{"formula": "C₂H₄ on unpassivated GaAs(110)", "case": "molecular adsorbate, areal density 0.74 nm⁻²", "xc": "HSE06-D3//r2SCAN+rVV10", "remark": "the same calculation in r2SCAN+rVV10 missed its lab check", "adsorption energy E_ads (negative = exothermic) [eV]": -0.61}
{"formula": "Zn at the coincidence interface of Mo(110) with Ta-terminated WC-type TaN(0001)", "case": "one solute atom per 1.05 nm², matched at 15:14 surface cells, rotated by 0.4°, TaN strained by 1.4% and -0.7%", "xc": "DFT-r2SCAN", "remark": "not checked against measurements; an idealized interface, with no sites tried inside the TaN; the host has moments that may be an artifact", "free-surface segregation energy, solute on the TaN fracture surface, referenced to a substitutional site in bulk molybdenum (negative if bound) [eV]": -1.13}
{"formula": "SiI₂CH₃ adsorbed on the Si-terminated HfSi(210) surface (b < c < a)", "xc": "r2SCAN+rVV10//rev-vdW-DF2", "remark": "the same calculation in rev-vdW-DF2 missed its lab check", "ΔE_form (ref. CH₄(g), SiH₄(g), HI(g), H₂(g)) [eV]": -3.46}
{"formula": "added chlorine atom in amorphous Ta₅₀Si₂₀N₃₀", "case": "average over simulation cells, lowest-energy site half occupied, in equilibrium with Cl₂ treated as an ideal gas", "xc": "PBEsol on rescaled r2SCAN geometries", "remark": "not checked against measurements; a site's energy may be too low, if the glass itself settled; a most stable site has a host atom moved to another place, and a lower one may have been missed; the glass itself settled at a site, which makes this unsure; a learned potential made the glass", "log10 gas pressure (bar, 25 °C)": 2.3, "log10 gas pressure (bar, 100 °C)": 3.7, "log10 gas pressure (bar, 400 °C)": 6.1}
{"formula": "uncovered (0001) surface of the hexagonal phase of La₂O₃", "case": "ordered monolayer of the phosphonic acid C12H27O3P (R-PO(OH)2 → RPO3H* + H*, R = dodecyl, H* on a surface anion), Γ = 4.99 molecules nm⁻², 2/cell", "xc": "rev-vdW-DF2", "remark": "this kind of calculation missed its lab check; such tilts were far too large; protons moved, so the layer isn't quite the equation's product; includes a rearrangement of the surface", "average cant angle of the tails, measured from the surface normal [degrees]": 19}
{"formula": "MgO", "case": "nitrogen incorporated on the oxygen sublattice neighboring nitrogen incorporated on the oxygen sublattice, charge +4, C2v symmetry, local vibrational mode: the only one, mainly a stretch of N-N", "xc": "RPBE at r2SCAN's lattice", "remark": "its lab check passed, but had no case like this", "harmonic vibrational frequency [cm⁻¹]": 2005}
{"formula": "the reaction Hf(MeCp)2(NH2)* + H* → Hf(MeCp)(NH2)* + MeCpH* on Hf/N-terminated HfN(100)", "case": "MeCpH: 1-methylcyclopentadiene", "xc": "RPBE//rev-vdW-DF2", "remark": "this method puts whole depositions too far uphill", "reaction energy with each species adsorbed separately [eV]": -0.09}
{"formula": "gaseous Mo(NtBu)H2", "case": "name: (tert-butylimido)dihydridomolybdenum", "xc": "binary-encounter-Bethe (BEB) theory on G0W0 levels//ωB97X-D3(BJ)", "remark": "not checked against measurements", "total ionization cross section at an incident electron energy of 10 eV [Å²]": 0.371, "total ionization cross section at an incident electron energy of 12 eV [Å²]": 1.32, "total ionization cross section at an incident electron energy of 15 eV [Å²]": 3.74, "total ionization cross section at an incident electron energy of 20 eV [Å²]": 8.43, "total ionization cross section at an incident electron energy of 30 eV [Å²]": 14.7, "total ionization cross section at an incident electron energy of 50 eV [Å²]": 19.5}
{"formula": "the reaction SiH3CH3* → SiH2CH3* + H* on Si-terminated MnP-type RhSi(011) (axes b < a < c) precovered with 4.4 CH2CHCH2 per nm²", "case": "1.58 nm² cell", "xc": "rev-vdW-DF2", "remark": "not checked against measurements", "reaction energy with each species adsorbed separately [eV]": -0.46}
{"formula": "β-Ga₂O₃", "sg": "C2/m", "case": "potassium incorporated on the gallium sublattice, charge -1, spin 1/2, on the Ga site with 6 O at a mean 2.00 Å, about C1 symmetry, nucleus: O with 2 Ga at 1.91 to 2.08 Å and 1 K at 2.35 Å, with the most spin", "xc": "DFT-HSE06", "remark": "this charge is never the stable one", "PAW-sphere p spin population of the atom [electrons]": 0.677}
{"formula": "amorphous In-Zn oxide (In:Zn = 2:1)", "case": "In atom (with a share of the trapped electrons; neighbours O at 2.20, 2.22, 2.23 and 2.40 Å; nearest metal In at 2.94 Å; 3.37 Å from the defect) at interstitial H (charge -1; as a hydroxyl; nearest metals In at 2.4 Å, In at 2.7 Å, In at 2.7 Å, In at 3.3 Å and In at 3.4 Å)", "xc": "DFT-r2SCAN", "remark": "a learned potential made the glass; it may ionize in a larger cell; metals trap two of the electrons, and in HSE06 such forms are almost never as stable as charge +1", "increase in s-electron count within the atomic sphere relative to the same atom without the defect": 0.13}
{"formula": "clean AlN(101̄0) surface", "case": "Cl atom (in Cl4Ta; bonded to Ta, and to Al of the surface; one of 3 alike) of reacted TaCl5 (split into Cl4Ta (on Al and N) and Cl (on Al)), areal coverage of 1.08 per square nanometer", "xc": "PBEsol ΔSCF on r2SCAN+rVV10 geometries", "remark": "its lab check passed, but had no case like this; other products may be lower", "BE(Cl 2p3/2) relative to E_vac of the surface prior to adsorption (single-line experimental calibration) [eV]": 204.60}